When substitutional tantalum on the aluminum site (TaAl) in alpha-aluminum oxide (charge +1, spin 1/2, about C1 symmetry, nucleus: Al with 6 O at 1.85 to 1.98 Å, 3.59 Å from the atom with the most spin) is calculated with HSE06 (remark: the isotropic part lacks core polarization), the principal ²⁷Al hyperfine value (smallest in size) is 14.3 MHz, the principal ²⁷Al hyperfine value (middle in size) is 14.4 MHz and the principal ²⁷Al hyperfine value (largest in size) is 17.6 MHz.
We ran HSE06 on substitutional beryllium on the aluminum site (BeAl) in aluminum nitride (charge 0, spin 1/2, about C3v symmetry, nucleus: Al with 4 N at 1.87 to 1.90 Å, 1.89 Å from the atom with the most spin, mean of 3 alike) (remark: the isotropic part lacks core polarization) and found that its principal ²⁷Al hyperfine value (smallest in size) is -25.2 MHz, its principal ²⁷Al hyperfine value (middle in size) is -28.0 MHz and its principal ²⁷Al hyperfine value (largest in size) is -28.7 MHz.